{"formula": "LaPtGe2Si", "sg": "I4mm", "xc": "hybrid DFT (HSE06)", "cell volume per atom [Å³ per atom]": 19.4}
{"formula": "Nb3TeCl7", "sg": "P3m1", "xc": "r2SCAN+D3(BJ)", "reciprocal of the direction-averaged inverse hole effective mass [m_e]": 4.096}